Formula, Space group, Functional, Remark, ΔE_mix vs. P2/m GaAl3As4 and P2/m GaIn3As4 [meV/atom]
GaAlIn2As4, "P2/m, monoclinic", DFT-HSE06, doubtful: the cell and its end members may not have kept one structure, 22.63